Simulation summary

At the sX-LDA level, an ordered In0.5Al0.5P0.75As0.25(11-20) slab [P3m1] (10.1 Å film) shows a theoretical E_gap of 1.89 eV. At the r2SCAN level, F substituting for O (6-fold site) in Li3BiO4 [P2/c] (12.5% F) shows a theoretical widest band gap in the vicinity of the Fermi level of 1.862 eV and a theoretical highest occupied to lowest unoccupied eigenvalue gap of 0.000 eV. According to LDA, a neutral Tl vacancy in Na2LiTlCl6 [R3] (40-atom cell, from the pure elements) (remark: doubtful: it includes the strain energy of another functional's geometry) has an E_f of 5.52 eV. At the HSE06@PBE level, a neutral vacant O site (site 2 of 2) in alpha-boron trioxide (45-atom cell) shows a theoretical widest band gap in the vicinity of the Fermi level of 6.909 eV and a theoretical highest occupied to lowest unoccupied eigenvalue gap of 6.909 eV. In experiments on undoped B2O3 (α, hexagonal, P3121), the band gap is 9.0 eV.